Task: estimate the r²SCAN+rVV10 result for the 119Sn Mössbauer spectrum of MgSnTe2 (P3m1).
Answer: isomer shift (IS) at the Sn site relative to CaSnO₃ or SnO₂ 3.64 mm/s, Mössbauer quadrupole splitting of tin 0.21 mm/s, Vzz(Sn) -2.59 ×10²¹ V/m² and (Vxx − Vyy)/Vzz at the Sn site 0.00

Q: What does r²SCAN give for Mg2Ir2Al3 (C2/m)?
A: The spectral width of the indefinite-permittivity range is 0.00 eV and the ⟨ε2^inter⟩ (800–2500 nm) is 35.